We ran HSE on a neutral O monovacancy (1-fold site) in monoclinic KRbI2O6 in Pm (pure-element reservoirs, 30-atom supercell) (remark: doubtful: two programs disagree under PBEsol) and found that its formation energy is 1.47 eV.
When Ba2SrMnO6 in Fm-3m is calculated with OFR2, the calculated energy gap is 0.00 eV.
When the (100) face of orthorhombic PtRb2Te2 in Immm (4.0 Å thick) is calculated with GGA-PBEsol, the γ_surf is 0.52 J/m2.
We ran rVV10 on a Bi-for-Sn substitution (site 1 of 2) in tetragonal Sn6Ru4Ca in I-42m (1-in-18 replacement) and found that its DOS within ~0.4 eV of E_F is 0.626 states/eV per atom.
When a (110) film of LaSb (about 15 Å thick, with Lu for the outermost La) is calculated with r²SCAN, the work function φ is 4.01 eV.
We ran HSE on the (010) face of orthorhombic Cu6Au5Ni in Cmmm (5.8 Å thick) and found that its calculated energy gap is 0.00 eV.
We ran r²SCAN on the (10-10) surface of RhCu5 in R32 (7.6 Å film) and found that its γ_surf is 1.93 J/m2.
When monoclinic Mo2WSTe4Se in Cm is calculated with r²SCAN+rVV10 (remark: doubtful), the electron band mass is 0.64 m₀.
We ran HSE on the (100) face of triclinic AgV2O6 in P-1 (13.8 Å thick) and found that its magnetization M is 0.11 μB per atom.
When the (001) face of orthorhombic HfBaSe3 in Cmcm (7.8 Å thick) is calculated with r²SCAN, the γ_surf is 0.45 J/m2.
When the (11-20) surface of Cd2ZnSSe2 in P3m1 (8.3 Å film) is calculated with HSE, the calculated energy gap is 2.55 eV.
We ran PET-MAD-S 1.6 (machine-learned potential) on triclinic Os4Sb4Te3S in P1 and found that its formation enthalpy is -0.14 eV/atom.